Relaxed structures from a DFT study of interstitial C near the interface of amorphous HfO2 on amorphous In3GaZn2O8

They can include metastable forms and reference structures, such as a clean host or a free molecule. Learned potentials proposed many of the starting structures, and made any amorphous part.

A periodic cell (CGa10Hf40In30O160Zn20, charge +2), relaxed in r2SCAN:
261
Lattice="11 0 0 0 11 0 0 0 26.6804" pbc="T T T"
Zn 6.742 4.123 0.119
O 4.39 5.674 0.217
In 1.739 9.275 0.295
O 5.057 10.973 0.48
Ga 0.726 4.082 0.746
O 3.453 8.188 0.68
O 10.38 5.353 0.844
In 9.599 1.79 0.963
O 0.47 7.702 1.143
Zn 5.041 1.783 1.183
Zn 6.831 7.08 1.282
O 8.806 7.314 1.519
O 7.382 9.726 1.451
O 6.936 4.96 1.788
In 9.519 9.373 1.825
O 0.544 2.583 1.873
In 4.956 9.422 1.901
O 0.658 10.165 1.897
In 1.826 0.927 2.038
O 1.909 5.025 1.955
In 3.688 6.4 2.057
In 8.893 5.255 2.416
Zn 7.217 0.339 2.502
O 9.229 0.387 2.514
O 3.535 2.115 2.462
Ga 0.796 6.445 2.496
O 6.418 2.147 2.586
O 5.431 7.485 2.656
O 9.169 3.169 2.773
O 3.128 10.336 2.832
Zn 5.866 3.908 2.974
Zn 2.955 3.74 3.323
O 2.207 7.317 3.295
O 4.488 5.002 3.588
O 5.73 10.575 3.595
O 10.523 5.925 3.679
In 1.554 9.214 3.704
Zn 4.19 0.724 3.851
O 10.251 9.04 3.877
Zn 7.865 2.41 4.014
In 10.976 3.33 4.011
O 0.706 1.226 4.228
O 7.931 5.652 4.306
In 9.955 0.069 4.55
In 5.753 6.607 4.684
In 9.228 7.37 4.739
O 1.809 3.923 4.818
O 7.26 8.105 4.862
O 8.003 0.653 4.951
In 6.616 9.921 5.407
O 3.481 1.313 5.481
O 7.011 3.1 5.639
O 9.748 3.603 5.643
O 3.843 6.931 5.697
O 1.841 9.284 5.752
Ga 8.062 4.646 5.893
In 1.532 1.176 6.242
In 2.61 5.273 6.218
O 6.296 5.508 6.373
O 4.73 9.715 6.391
O 10.674 0.046 6.524
O 9.882 7.979 6.589
Ga 3.344 8.474 6.555
Ga 4.237 0.425 6.933
Zn 5.475 3.596 6.894
In 7.607 1.444 6.977
Zn 0.339 9.174 7.012
O 7.475 10.371 7.241
O 5.55 1.587 7.418
O 8.833 5.33 7.444
O 0.995 5.554 7.444
O 3.797 4.236 7.512
In 10.574 3.988 7.672
O 2.704 0.31 7.908
O 0.842 2.272 7.923
Ga 9.136 7.067 7.966
O 9.066 2.34 8.082
Zn 6.337 6.079 8.184
O 2.813 8.104 8.28
In 10.296 0.585 8.569
O 6.324 4.093 8.796
O 7.521 7.563 8.755
O 0.487 9.778 8.876
Zn 1.454 6.723 8.97
In 7.017 9.683 9.123
O 10.416 7.031 9.294
Zn 5.409 1.319 9.444
Zn 2.118 1.952 9.366
In 2.622 9.81 9.54
In 4.298 4.468 9.571
O 4.96 10.386 9.602
O 7.279 1.215 9.7
O 9.046 10.038 9.745
In 8.006 3.373 9.759
O 10.041 4.255 9.797
O 5.26 6.437 9.831
O 3.976 2.448 9.889
O 2.632 5.662 10.234
Ga 10.507 8.808 10.271
O 10.429 1.214 10.519
O 1.336 8.036 10.722
O 2.309 0.469 10.754
Ga 9.798 5.919 10.786
In 7 7.071 11.016
In 3.744 7.218 11.093
O 1.651 2.974 11.197
O 8 5.268 11.164
O 6.637 9.1 11.186
In 8.523 0.58 11.252
O 9.161 7.67 11.337
In 10.603 3.046 11.581
O 3.535 9.17 11.622
Ga 5.14 10.137 11.575
Zn 0.754 0.397 11.848
O 8.495 2.703 11.769
In 3.559 1.928 11.939
O 4.054 4.09 12.076
In 2.028 4.806 12.108
O 10.798 9.709 12.09
O 5.434 0.897 12.236
O 10.867 5.254 12.185
O 5.378 6.784 12.543
In 1.344 8.374 12.8
Zn 8.062 4.227 12.897
O 8.066 10.716 13.045
In 9.123 8.81 13.103
O 10.821 1.528 13.156
Ga 4.996 5.111 13.24
O 2.579 6.611 13.211
O 2.62 1.013 13.594
O 5.207 9.864 13.694
O 6.403 4.098 13.779
O 10.708 7.524 13.889
O 1.239 3.956 13.967
Zn 5.862 8.054 14.001
O 7.714 7.704 14.057
Hf 6.37 0.42 14.213
O 9.192 4.631 14.414
Hf 10.976 5.608 14.373
Zn 3.386 10.381 14.354
Zn 9.771 0.751 14.665
Hf 1.183 2.058 14.683
O 2.23 8.791 14.708
O 4.331 5.3 14.986
O 5.205 1.939 15.081
Hf 3.155 6.981 15.314
O 8.09 0.414 15.406
O 0.491 10.99 15.389
Zn 8.294 6.723 15.543
O 10.421 2.455 15.661
Hf 5.827 3.894 15.741
O 4.891 7.992 15.695
O 1.497 5.936 15.838
O 2.464 2.381 16.236
O 5.856 10.775 16.2
O 9.998 5.964 16.274
O 3.139 10.711 16.332
O 7.488 2.796 16.367
Hf 9.241 3.881 16.423
O 6.985 5.433 16.362
Hf 1.353 9.758 16.634
Hf 4.351 1.23 16.828
O 7.634 7.954 17.036
Hf 5.829 8.958 17.228
Hf 7.808 0.917 17.317
O 4.665 3.428 17.337
O 2.526 7.827 17.309
O 10.819 8.295 17.343
O 0.143 4.118 17.602
Hf 0.629 6.414 17.634
O 9.528 10.682 17.65
Hf 2.023 3.316 17.914
O 8.613 4.619 18.242
O 5.951 1.296 18.307
O 9.25 2.056 18.269
Hf 7.066 6.015 18.315
Hf 9.062 8.815 18.305
O 5.285 7.369 18.411
O 7.256 10.042 18.517
O 1.35 10.626 18.496
O 3.381 1.887 18.683
O 2.201 5.203 18.717
O 4.539 9.857 18.668
O 0.905 2.108 19.096
Hf 10.519 0.537 19.234
Hf 3.498 8.107 19.185
Hf 5.226 3.013 19.404
Hf 10.056 3.643 19.421
O 5.976 4.832 19.36
O 8.37 7.162 19.422
O 10.681 5.86 19.5
O 1.43 7.719 19.719
O 10.047 9.453 19.99
Hf 2.576 0.614 20.067
Hf 6.037 10.807 20.091
O 6.832 2.467 20.464
Hf 1.516 5.774 20.615
O 3.606 6.683 20.649
O 9.885 1.914 20.713
O 2.849 9.629 20.746
O 4.566 1.078 20.755
O 8.788 4.491 20.789
O 0.72 0.145 21.003
O 0.532 3.978 21.006
O 4.253 3.714 21.126
Hf 9.336 6.368 21.057
Hf 0.746 9.062 21.191
O 7.656 10.931 21.216
O 5.464 9.305 21.299
O 2.334 1.921 21.674
Hf 7.435 3.534 21.941
O 0.105 6.972 21.887
O 8.095 7.779 21.89
Hf 0.377 2.133 22.047
Hf 4.335 5.506 22.126
O 6.363 5.299 22.237
O 2.246 5.614 22.526
Hf 4.139 2.188 22.644
Hf 3.97 9.185 22.599
Hf 8.25 9.692 22.551
O 1.987 8.525 22.834
O 10.242 9.419 22.797
O 4.064 0.103 23.147
O 8.767 5.511 23.11
O 6.17 2.391 23.202
O 8.848 2.688 23.236
O 4.888 7.302 23.321
Hf 7.159 6.828 23.387
O 0.604 0.679 23.735
O 4.162 4.154 23.668
O 0.424 3.262 23.78
Hf 1.31 6.866 23.793
O 7.247 8.775 24.124
O 8.633 10.997 24.206
Hf 9.717 4.181 24.459
Hf 7.513 1.749 24.632
O 3.217 1.975 24.601
Hf 10.489 10.242 24.693
O 3.759 9.229 24.845
O 6.107 0.256 24.877
O 10.791 5.966 24.884
O 2.783 6.293 25.02
O 6.166 6.057 25.143
Hf 4.1 0.184 25.264
Hf 1.118 1.882 25.286
O 0.589 8.502 25.288
O 7.969 3.621 25.433
O 8.227 6.583 25.439
Hf 3.754 4.205 25.596
Hf 4.411 7.426 25.586
C 7.124 6.276 26.034
O 10.507 3.094 26.137
Hf 7.243 9.969 26.062
O 10.823 0.544 26.217
O 9.258 9.161 26.208
O 2.044 3.533 26.274
O 5.203 3.027 26.378
Hf 10.123 7.176 26.426
O 2.363 0.335 26.491
O 5.971 8.401 26.518
O 7.912 1.039 26.575

A periodic cell (CGa10Hf40In30O160Zn20, charge +3, net moment 1 μB), relaxed in r2SCAN:
261
Lattice="11 0 0 0 11 0 0 0 26.6804" pbc="T T T"
O 7.939 1.028 -0.003
In 1.755 9.273 0.273
Zn 7.055 2.879 0.419
O 5.124 0.042 0.556
Ga 0.977 4.124 0.687
O 4.852 5.48 0.794
O 3.434 8.129 0.773
In 9.802 1.754 0.919
O 6.997 4.847 1.04
O 10.635 5.429 0.968
C 6.075 5.665 1.006
Zn 4.834 1.841 1.244
O 0.323 7.861 1.215
O 8.757 7.213 1.529
O 7.541 9.629 1.517
Zn 6.912 7.675 1.559
In 9.694 9.374 1.791
O 0.742 2.68 1.922
In 4.786 9.521 1.909
O 0.738 10.243 1.912
O 2.05 5.135 1.961
In 1.914 0.956 2.063
O 6.547 2.325 2.35
In 8.869 5.261 2.3
In 3.6 6.58 2.326
Zn 7.249 0.382 2.375
Ga 0.671 6.441 2.413
O 9.284 0.43 2.51
O 9.206 3.215 2.465
O 3.584 2.131 2.646
O 5.346 7.672 2.852
O 3.138 10.371 2.973
Zn 2.993 3.826 3.341
O 1.981 7.306 3.43
O 5.8 10.644 3.54
Zn 6 3.747 3.608
O 4.559 5.014 3.631
O 10.392 5.919 3.698
In 1.514 9.263 3.74
Zn 8.168 2.363 3.935
In 0.03 3.322 3.911
O 7.488 5.254 3.929
O 10.284 9.081 3.887
Zn 4.238 0.704 3.996
O 0.743 1.237 4.246
In 9.99 0.088 4.571
In 5.751 6.59 4.723
O 1.779 4.006 4.802
In 9.401 7.392 4.828
O 7.398 7.976 4.827
O 8.017 0.63 4.912
O 9.454 3.334 5.254
In 6.684 9.844 5.315
O 6.785 3.054 5.422
O 3.538 1.376 5.578
Ga 7.974 4.578 5.694
O 3.844 6.959 5.685
O 1.877 9.387 5.771
In 2.607 5.303 6.232
In 1.569 1.157 6.264
O 4.772 9.727 6.319
O 6.384 5.494 6.372
O 10.687 0.077 6.545
Ga 3.361 8.515 6.543
O 9.927 8.122 6.647
In 7.597 1.424 6.891
Zn 5.454 3.552 6.933
O 9.088 5.439 6.935
Ga 4.29 0.406 7
Zn 0.43 9.23 7.082
O 7.463 10.344 7.179
O 5.594 1.592 7.462
O 3.835 4.322 7.523
O 0.995 5.551 7.456
In 10.581 4.007 7.711
O 2.727 0.301 7.929
O 0.842 2.301 7.905
Ga 9.167 7.048 7.903
O 9.035 2.41 7.962
Zn 6.299 6.072 8.188
O 2.772 8.132 8.241
In 10.256 0.609 8.563
O 7.55 7.5 8.692
O 6.345 4.111 8.781
O 0.493 9.829 8.927
Zn 1.451 6.734 8.992
In 7.031 9.642 9.076
O 10.399 7.004 9.272
Zn 2.104 1.963 9.377
Zn 5.45 1.324 9.502
O 4.999 10.392 9.546
In 4.298 4.476 9.606
In 2.623 9.809 9.563
O 7.333 1.236 9.684
O 9.966 4.275 9.747
O 9.034 10.042 9.713
In 7.983 3.344 9.782
O 5.251 6.449 9.831
O 3.987 2.45 9.873
O 2.626 5.67 10.234
Ga 10.491 8.813 10.27
O 10.404 1.246 10.5
O 1.305 8.03 10.719
O 2.302 0.486 10.754
Ga 9.769 5.926 10.786
In 6.983 7.055 11.033
In 3.735 7.199 11.146
O 6.639 9.084 11.139
O 1.628 2.993 11.162
O 7.981 5.26 11.178
In 8.526 0.565 11.267
O 9.147 7.677 11.32
In 10.588 3.051 11.617
O 3.545 9.18 11.554
Ga 5.158 10.131 11.556
Zn 0.744 0.399 11.842
O 8.486 2.699 11.788
In 3.553 1.931 11.933
O 4.048 4.099 12.062
In 2.01 4.807 12.11
O 10.774 9.713 12.081
O 5.439 0.901 12.187
O 10.839 5.235 12.163
O 5.378 6.778 12.551
In 1.312 8.361 12.803
Zn 8.039 4.222 12.919
O 8.037 10.686 13.035
In 9.108 8.797 13.112
O 10.815 1.517 13.152
O 2.583 6.616 13.177
Ga 4.969 5.11 13.263
O 2.615 1.014 13.576
O 5.195 9.867 13.658
O 6.38 4.103 13.794
O 1.216 3.946 13.949
O 10.689 7.505 13.873
Zn 5.86 8.062 14.001
O 7.707 7.686 14.072
Hf 6.358 0.429 14.216
Zn 3.373 10.377 14.338
O 9.183 4.606 14.423
Hf 10.958 5.597 14.392
Zn 9.78 0.742 14.687
Hf 1.189 2.047 14.693
O 2.225 8.779 14.687
O 4.3 5.304 14.997
O 5.195 1.935 15.091
O 8.078 0.448 15.388
Hf 3.136 6.996 15.351
O 0.484 10.966 15.383
Zn 8.267 6.708 15.579
O 10.437 2.446 15.666
O 4.887 7.992 15.684
Hf 5.815 3.91 15.767
O 1.479 5.934 15.842
O 2.47 2.403 16.229
O 5.861 10.762 16.18
O 9.99 5.958 16.271
O 3.112 10.726 16.296
O 7.476 2.81 16.378
Hf 9.244 3.866 16.434
O 6.929 5.458 16.411
Hf 1.352 9.748 16.656
Hf 4.339 1.211 16.839
O 7.639 7.937 17.075
Hf 5.818 8.941 17.211
Hf 7.787 0.922 17.313
O 2.518 7.834 17.318
O 4.678 3.434 17.365
O 10.806 8.293 17.382
O 0.135 4.123 17.606
Hf 0.636 6.419 17.666
O 9.476 10.678 17.663
Hf 2.019 3.327 17.918
O 9.245 2.084 18.238
O 8.616 4.652 18.229
O 5.943 1.276 18.31
Hf 9.047 8.803 18.344
Hf 7.07 6.025 18.383
O 5.293 7.385 18.43
O 4.493 9.906 18.545
O 7.231 10.031 18.547
O 1.289 10.671 18.474
O 3.365 1.894 18.672
O 2.175 5.192 18.738
O 0.895 2.134 19.13
Hf 10.476 0.562 19.225
Hf 3.57 8.146 19.304
Hf 5.249 3.002 19.412
Hf 10.05 3.681 19.423
O 5.989 4.839 19.448
O 10.678 5.874 19.534
O 8.337 7.196 19.541
O 1.459 7.715 19.765
O 10.012 9.477 20.009
Hf 5.931 10.702 20.05
Hf 2.485 0.666 20.051
O 6.825 2.405 20.5
O 3.611 6.591 20.632
O 4.513 1.028 20.714
O 9.81 1.947 20.697
O 8.713 4.511 20.729
Hf 1.522 5.774 20.658
O 2.705 9.701 20.739
O 5.097 9.05 20.923
O 0.625 0.179 21.007
O 4.252 3.682 21.1
O 0.492 3.986 21.054
Hf 9.31 6.336 21.166
Hf 0.687 9.062 21.198
O 7.323 10.611 21.472
O 2.298 1.904 21.704
Hf 7.515 3.465 21.96
O 0.129 6.936 21.95
Hf 0.306 2.136 22.059
Hf 4.431 5.476 22.098
O 8.02 7.524 22.209
O 6.411 5.165 22.466
Hf 3.872 9.193 22.519
Hf 4.152 2.108 22.576
O 2.337 5.615 22.576
Hf 8.157 9.439 22.734
O 10.185 9.362 22.813
O 1.939 8.562 22.855
O 4.257 0.046 23.126
O 8.877 5.272 23.1
O 6.219 2.316 23.223
O 8.939 2.56 23.231
O 4.653 7.417 23.281
O 4.105 4.024 23.576
O 0.634 0.654 23.73
O 0.443 3.232 23.814
Hf 7.3 6.451 23.918
Hf 1.464 6.828 23.861
O 8.633 10.82 24.322
O 7.198 8.546 24.376
Hf 7.588 1.637 24.533
O 3.212 1.839 24.501
Hf 9.742 4.182 24.572
Hf 10.575 10.207 24.66
O 6.186 0.144 24.928
O 0.033 5.873 24.921
O 3.675 9.308 24.908
O 5.665 5.843 25.1
Hf 1.237 1.927 25.235
Hf 4.184 0.215 25.274
O 2.939 6.273 25.271
O 0.64 8.469 25.284
Hf 4.518 7.543 25.419
O 8.084 3.373 25.499
Hf 4.077 4.304 25.471
O 8.533 6.171 25.491
Hf 7.318 9.88 26.086
O 10.904 0.547 26.185
O 10.715 3.148 26.227
O 2.315 3.589 26.219
O 9.324 9.11 26.23
O 5.221 2.871 26.317
Hf 10.091 7.089 26.333
O 2.464 0.36 26.584
O 5.933 8.423 26.66

A periodic cell (CGa10Hf40In30O160Zn20, charge +4), relaxed in r2SCAN:
261
Lattice="11 0 0 0 11 0 0 0 26.6804" pbc="T T T"
C 5.82 5.568 0.053
In 1.591 9.36 0.261
O 4.561 5.669 0.441
Zn 7.053 3.107 0.532
O 4.905 0.087 0.578
O 3.29 8.179 0.699
In 9.625 1.744 0.819
Ga 0.779 4.098 0.768
O 6.735 5.31 0.841
O 10.547 5.494 0.95
O 0.248 7.936 1.217
Zn 4.687 1.904 1.261
O 7.515 9.718 1.439
O 8.71 7.304 1.579
Zn 6.89 7.826 1.705
O 8.569 3.312 1.842
In 9.608 9.451 1.771
In 4.583 9.539 1.907
O 0.592 10.357 1.9
O 1.946 5.117 1.963
O 0.377 2.791 2.093
In 8.731 5.318 2.211
In 3.563 6.527 2.229
Zn 7.029 0.392 2.25
In 1.623 1.077 2.383
Ga 0.604 6.471 2.375
O 6.272 2.269 2.492
O 9.136 0.604 2.558
O 3.376 2.161 2.641
O 5.242 7.68 2.764
O 2.97 10.424 2.999
Zn 2.97 3.887 3.363
O 1.948 7.323 3.351
O 5.669 10.601 3.496
Zn 8.105 2.301 3.589
O 4.519 5.055 3.581
Zn 5.955 3.778 3.691
O 10.331 5.879 3.659
In 1.417 9.237 3.752
O 7.414 5.295 3.887
O 10.213 9.159 3.876
Zn 4.179 0.742 3.972
In 0.055 3.53 4.11
O 0.655 1.319 4.35
In 9.865 0.17 4.597
O 7.341 8.086 4.58
In 5.7 6.655 4.66
In 9.296 7.427 4.71
O 7.878 0.684 4.893
O 9.213 3.302 4.867
O 1.834 4.095 4.881
In 6.637 9.892 5.284
O 6.667 3.153 5.547
O 3.489 1.338 5.596
O 3.797 7.011 5.641
Ga 7.904 4.599 5.67
O 1.806 9.416 5.789
In 1.542 0.989 6.318
In 2.639 5.381 6.317
O 6.486 5.747 6.334
O 4.751 9.718 6.312
O 10.601 0.02 6.546
Ga 3.318 8.545 6.542
O 9.886 7.972 6.577
In 7.562 1.459 6.867
O 9.123 5.25 6.949
Ga 4.285 0.385 7.012
Zn 5.404 3.506 7.007
Zn 0.309 9.157 7.068
O 7.449 10.347 7.161
O 5.571 1.561 7.498
O 1.016 5.517 7.531
O 3.903 4.442 7.59
In 10.654 3.958 7.84
O 0.86 2.222 7.929
O 9.069 2.387 7.907
Ga 9.165 6.903 7.869
O 2.738 0.231 7.962
Zn 6.244 6.081 8.179
O 2.769 8.096 8.232
In 10.203 0.575 8.574
O 7.587 7.447 8.698
O 6.364 4.118 8.78
O 0.459 9.786 8.897
Zn 1.463 6.723 9.049
In 7.036 9.577 9.043
O 10.386 6.952 9.262
Zn 2.121 1.91 9.404
Zn 5.468 1.274 9.53
In 2.597 9.748 9.584
O 5.024 10.35 9.556
O 7.358 1.274 9.676
In 4.34 4.454 9.683
O 9.014 10.025 9.722
In 7.994 3.347 9.796
O 9.991 4.227 9.809
O 4.004 2.419 9.881
O 5.279 6.434 9.867
O 2.657 5.664 10.277
Ga 10.474 8.786 10.265
O 10.405 1.218 10.511
O 1.299 8.031 10.709
O 2.317 0.44 10.775
Ga 9.799 5.909 10.812
In 7.023 7.036 11.038
O 6.663 9.055 11.134
O 1.656 2.959 11.186
O 8.015 5.24 11.195
In 3.79 7.172 11.2
In 8.505 0.554 11.265
O 9.181 7.66 11.336
In 10.611 3.017 11.65
O 3.554 9.151 11.579
Ga 5.182 10.093 11.561
Zn 0.742 0.373 11.835
O 8.509 2.677 11.812
In 3.583 1.89 11.946
O 4.097 4.076 12.067
In 2.047 4.777 12.128
O 10.795 9.692 12.091
O 5.473 0.864 12.185
O 10.88 5.217 12.181
O 5.434 6.76 12.589
In 1.355 8.362 12.807
Zn 8.091 4.206 12.937
O 8.049 10.661 13.03
In 9.145 8.787 13.128
O 10.877 1.496 13.18
O 2.627 6.607 13.188
Ga 5.023 5.084 13.273
O 2.694 1.004 13.627
O 5.237 9.838 13.675
O 6.432 4.078 13.806
O 10.738 7.496 13.881
O 1.273 3.935 13.97
O 7.755 7.674 14.095
Zn 5.908 8.04 14.059
Hf 6.412 0.386 14.229
O 9.239 4.594 14.434
Hf 0.012 5.59 14.395
Zn 3.432 10.355 14.389
Zn 9.851 0.733 14.712
Hf 1.255 2.035 14.714
O 2.27 8.77 14.71
O 4.363 5.286 15.009
O 5.26 1.917 15.101
Hf 3.206 6.982 15.347
O 8.155 0.377 15.394
O 0.578 10.986 15.415
Zn 8.324 6.701 15.596
O 10.493 2.433 15.69
O 4.935 7.993 15.743
Hf 5.885 3.887 15.773
O 1.541 5.927 15.841
O 5.914 10.735 16.205
O 2.541 2.375 16.26
O 10.048 5.94 16.282
O 7.549 2.773 16.365
Hf 9.296 3.854 16.438
O 7.017 5.418 16.422
O 3.212 10.668 16.379
Hf 1.401 9.735 16.677
Hf 4.408 1.205 16.836
O 7.695 7.915 17.099
Hf 7.889 0.889 17.308
O 2.572 7.801 17.328
Hf 5.903 8.94 17.295
O 4.749 3.437 17.393
O 10.88 8.259 17.354
O 0.209 4.112 17.621
Hf 0.675 6.377 17.651
O 9.612 10.655 17.666
Hf 2.076 3.288 17.95
O 8.688 4.62 18.244
O 6.019 1.277 18.299
O 9.293 2.038 18.29
Hf 9.137 8.788 18.341
Hf 7.129 5.989 18.395
O 5.343 7.298 18.421
O 7.337 10.054 18.525
O 1.435 10.594 18.528
O 3.443 1.859 18.7
O 2.267 5.182 18.757
O 4.682 9.792 18.799
O 0.943 2.077 19.103
Hf 3.563 8.071 19.197
Hf 10.56 0.503 19.287
Hf 5.284 2.979 19.412
Hf 10.118 3.64 19.434
O 6.148 4.758 19.538
O 10.736 5.859 19.54
O 8.389 7.17 19.524
O 1.526 7.696 19.798
O 10.195 9.375 19.957
Hf 2.642 0.563 20.08
Hf 6.27 10.971 20.145
O 6.859 2.223 20.492
Hf 1.581 5.745 20.647
O 9.932 1.923 20.731
O 3.775 6.716 20.689
O 4.605 1.046 20.777
O 8.782 4.464 20.759
O 3 9.598 20.808
O 0.783 0.101 21.027
O 0.573 3.976 21.034
O 4.325 3.704 21.108
O 8.005 10.829 21.077
Hf 9.37 6.326 21.151
Hf 0.782 9.018 21.248
O 2.359 1.923 21.65
O 5.861 9.56 21.709
Hf 7.509 3.429 21.914
O 0.185 6.917 21.959
Hf 0.408 2.12 22.065
Hf 4.491 5.502 22.129
O 8.055 7.564 22.132
O 6.466 5.135 22.539
O 2.391 5.601 22.536
Hf 7.974 9.539 22.533
Hf 4.151 2.177 22.595
Hf 4.054 9.209 22.628
O 10.114 9.336 22.739
O 2.054 8.504 22.89
O 8.961 5.382 23.073
O 3.975 0.126 23.182
O 6.189 2.265 23.168
O 8.851 2.63 23.242
O 4.87 7.273 23.43
O 4.183 4.083 23.6
O 0.604 0.629 23.703
O 0.407 3.216 23.815
Hf 7.368 6.561 23.805
Hf 1.419 6.792 23.808
O 8.523 10.857 24.187
O 7.207 8.575 24.324
Hf 10.452 10.171 24.542
Hf 7.513 1.664 24.569
O 3.238 2.055 24.622
Hf 9.685 4.2 24.557
O 3.796 9.262 24.841
O 6.079 0.152 24.921
O 0.022 5.852 24.945
O 2.897 6.162 25.161
O 0.569 8.458 25.231
Hf 4.077 0.24 25.271
Hf 1.102 1.857 25.275
O 5.889 5.763 25.444
O 8.523 6.249 25.43
O 8.005 3.427 25.484
Hf 3.756 4.076 25.491
Hf 4.396 7.514 25.522
Hf 7.257 9.84 25.993
O 10.726 0.537 26.124
O 10.624 3.135 26.214
O 9.269 9.138 26.171
O 2.286 0.274 26.337
Hf 10.07 7.131 26.287
O 5.185 3.038 26.448
O 2.134 3.402 26.42
O 7.797 1.008 26.624
O 5.904 8.355 26.664
